| Compound | System | Method | Remark | Result |
|---|---|---|---|---|
| EtSH adsorbed on GaN(0001), with NH2 on three in four of the top Ga atoms and NH3 on the rest | coverage 0.95 per nm², intact | ωB97M-V//r²SCAN+rVV10 | not checked against measurements; the slab has an unscreened polarization field | adsorption energy, negative when adsorption is favourable -0.40 eV |
| BH₂Cl on the (0001) surface of cobalt | - | rev-vdW-DF2 | this method missed its lab check | surface binding energy of the adsorbate, E_b (negative if bound) -2.02 eV; reaction energy to form it from the gases BH₃, HCl and H₂ -2.97 eV |
| MoOF₃ on the (111) surface of molybdenum | - | RPBE//rev-vdW-DF2 | the same calculation in rev-vdW-DF2 missed its lab check; some starts fell apart, so it may be short-lived | surface binding energy of the adsorbate, E_b (negative if bound) -4.08 eV; formation energy relative to Mo(s), HF(g), H₂O(g) and H₂(g) -4.33 eV |
| atomic I adsorbed on hydroxylated α-Al2O3(0001), with 15.3 bridging OH per nm² | surface concentration 0.73E14 cm-2 | rev-vdW-DF2//r²SCAN+rVV10 | not checked against measurements | adsorption energy, negative when adsorption is favourable -0.88 eV; adsorption energy relative to ½ I2 0.24 eV |